In on Cd's site in HgCdTeSe in R3m (in the growth that favours it most) was studied in r2SCAN+rVV10 with HSE06 band edges, where its formation energy E_f of the defect with charge +1 for a Fermi level at the top of the valence band equals -0.28 eV and its formation energy E_f of the defect with charge 0 for a Fermi level at the top of the valence band equals 0.12 eV.
Within r2SCAN, the (001) surface of Sc8As4Se3 in C2/m (ending in Sc4As3 over Sc4AsSe3 and, on the other side, ending in Sc4AsSe3 over Sc4As3) is found to have an average surface formation energy of 0.65 J/m^2 and an isotropic part of the mean tensile surface stress of 1.6 N/m.